At the r2SCAN+rVV10 level, AlCdSbTe in R3m, #160 shows an electron density-of-states effective mass of 0.11 m0, a DOS effective mass md* for holes of 1.04 m0, a smallest splitting between the lowest and next conduction bands near the conduction band minimum of 0.39 eV, an electron effective mass in the lightest direction of 0.11 m0, an effective electron mass mn* in the direction of largest mass of 0.12 m0 and an absolute CBM offset between spin channels of 0.00 eV.